When SrIrAs2 [Cmcm] is calculated with DFT-r2SCAN, the elastic tensor component C11 is 131 GPa, the elastic tensor component C12 is 50.7 GPa, the elastic tensor component C13 is 74.9 GPa, the elastic tensor component C22 is 151 GPa, the elastic tensor component C23 is 71.4 GPa and the elastic tensor component C33 is 148 GPa.
When Nb2VMo8 [P1] is calculated with DFT-r2SCAN, the elastic tensor component C11 is 352 GPa, the elastic tensor component C12 is 194 GPa, the elastic tensor component C13 is 192 GPa, the elastic tensor component C22 is 382 GPa, the elastic tensor component C23 is 170 GPa and the elastic tensor component C33 is 380 GPa.
When ZrPt2 [Pnma] is calculated with DFT-r2SCAN, the reflectivity (450 nm) is 47 %, the reflectivity (550 nm) is 50 %, the reflectivity (633 nm) is 54 % and the reflectivity (650 nm) is 55 %.
When Y4NiGa3 [Pmm2] is calculated with DFT-r2SCAN, the E_f is -0.62 eV/atom.
We ran DFT-r2SCAN on Ba2Pd6CuP [R-3m] and found that its E_f is -0.55 eV/atom.
When PuHO [P4/nmm] is calculated with DFT-HSE06, the calculated Eg^dir is 2.24 eV.
When BaAu2In [Pnma] is calculated with DFT-r2SCAN, the imaginary part of the interband dielectric function at 3 eV is 11 and the imaginary part of the interband dielectric function at 5 eV is 5.3.
We ran r2SCAN+rVV10 on Nb2SiS10 [P21212] and found that its distance between nearest sulfur atoms is 2.05 Å, its minimum Si–S interatomic distance is 2.08 Å and its minimum Nb–S interatomic distance is 2.50 Å.
When Sc3Mg2Zr3 [Immm] is calculated with DFT-r2SCAN, the elastic tensor component C11 is 93.6 GPa, the elastic tensor component C12 is 44.9 GPa, the elastic tensor component C13 is 52.8 GPa, the elastic tensor component C22 is 97.3 GPa, the elastic tensor component C23 is 49.4 GPa and the elastic tensor component C33 is 81.6 GPa.
We ran DFT-r2SCAN on ErNi2Ge2 [I4/mmm] and found that its E_f is -0.71 eV/atom.
We ran r2SCAN+rVV10 on NbSe3 [Cmcm] and found that its mean interband ε″ (800–2500 nm) is 8.6.
When MgNiRh2 [P4/mmm] is calculated with DFT-r2SCAN, the ρλ along the worst axis is 11.0 ×10⁻¹⁶ Ω m².
We ran DFT-HSE06 on C12H12AgCuN3O7 [P-1] and found that its maximum magnitude of the atomic-sphere moment μ(Cu) is 0.75 μ_B.
We ran DFT-r2SCAN on Ta2Pt3S8 [Pbam] and found that its elastic tensor component C44 is 12.9 GPa, its elastic tensor component C55 is 19.0 GPa and its elastic tensor component C66 is 36.5 GPa.
When La2CS [R-3m] is calculated with DFT-r2SCAN, the mean net atomic charge of La from Bader analysis is 1.72 e, the mean net atomic charge of C from Bader analysis is -2.04 e and the mean net atomic charge of S from Bader analysis is -1.39 e.
We ran r2SCAN shifted to the HSE06 gap on Sc2Se2S [C2/m] and found that its RI at 589 nm (19° from the c axis) is 3.09, its refractive index along the b axis at 589 nm is 3.16 and its principal refractive index at 589 nm (37° from a) is 3.22.